{"compound": "triclinic LaB2O4Cl", "space_group": "#2", "system": "calculated at 300 K", "method": "r2SCAN", "frequency ω at which the normalized cumulative κL of 100 nm grains reaches 50% [cm⁻¹]": 187, "frequency ω at which the normalized cumulative κL of 100 nm grains reaches 90% [cm⁻¹]": 790}
{"compound": "orthorhombic TiPN3", "space_group": "#38", "system": "calculated at 300 K", "method": "r2SCAN", "frequency ω at which the normalized cumulative κL of 100 nm grains reaches 50% [cm⁻¹]": 175, "frequency ω at which the normalized cumulative κL of 100 nm grains reaches 90% [cm⁻¹]": 434}
{"compound": "monoclinic Zn2P2S7", "space_group": "#5", "system": "calculated at 600 K", "method": "r2SCAN", "frequency ω at which the normalized cumulative κL of 100 nm grains reaches 50% [cm⁻¹]": 43, "frequency ω at which the normalized cumulative κL of 100 nm grains reaches 90% [cm⁻¹]": 74}
{"compound": "tetragonal barium tungstate", "system": "calculated at 300 K", "method": "r2SCAN", "frequency ω at which the normalized cumulative κL of 100 nm grains reaches 50% [cm⁻¹]": 50, "frequency ω at which the normalized cumulative κL of 100 nm grains reaches 90% [cm⁻¹]": 186}
{"compound": "Sc2WO6", "space_group": "P42/mnm", "system": "at 600 K", "method": "r2SCAN", "frequency ω at which the normalized cumulative κL of 100 nm grains reaches 50% [cm⁻¹]": 88, "frequency ω at which the normalized cumulative κL of 100 nm grains reaches 90% [cm⁻¹]": 274}
{"compound": "cubic terbium(III) oxide", "system": "calculated at 300 K", "method": "r2SCAN", "frequency ω at which the normalized cumulative κL of 100 nm grains reaches 50% [cm⁻¹]": 71, "frequency ω at which the normalized cumulative κL of 100 nm grains reaches 90% [cm⁻¹]": 144}
{"compound": "V3S4", "space_group": "P63/m", "system": "at 300 K", "method": "r2SCAN", "frequency ω at which the normalized cumulative κL of 100 nm grains reaches 50% [cm⁻¹]": 82, "frequency ω at which the normalized cumulative κL of 100 nm grains reaches 90% [cm⁻¹]": 136}
{"compound": "2H-CuInO2", "space_group": "P63/mmc", "system": "at 600 K", "method": "r2SCAN", "frequency ω at which the normalized cumulative κL of 100 nm grains reaches 50% [cm⁻¹]": 77, "frequency ω at which the normalized cumulative κL of 100 nm grains reaches 90% [cm⁻¹]": 190}